Formula & Symmetry & Theory & Remark & Magnetic moment [μB per atom] \\
\hline
Mn3Co8Si5 & Pm-3m & r2SCAN & - & 1.06 \\
SrRhSn4 & Cmcm & r2SCAN & - & 0.00 \\
Cs2NaY4CuTa8O28 & C2 & HSE06 & - & 0.00 \\
BaTi10Tc8Ge2 & P4/mmm & r2SCAN & - & 0.00 \\
Ag2ZrCl6 & P4_2/mnm & r²SCAN+rVV10 & - & 0.00 \\
AuHf8C4SeBr7 & P3m1 & PBEsol & - & 0.00 \\
V6SiC4 & Cmcm & r2SCAN & - & 0.00 \\
ZnF2 (zinc fluoride) & P2_1/m & HSE06 & - & 0.00 \\
PtCu6 & R-3m & r2SCAN & - & 0.00 \\
FeCoBe2 & I4/mmm & r2SCAN & - & 0.00 \\
Ca3Al2Hf2SiO12 & I-42d & r2SCAN & - & 0.00 \\
AlRhF6 & Imma & r2SCAN & - & 0.00 \\
Sr3GaO & Imma & r2SCAN & - & 0.00 \\
quadruple perovskite YCu3Fe4O12 & Im-3 & r²SCAN+U & - & 0.00 \\
Li4OCl2 & I4/mmm & r2SCAN & - & 0.00 \\
Nd2IrAg & P21/m & r2SCAN & 4f moments left out & 0.00 \\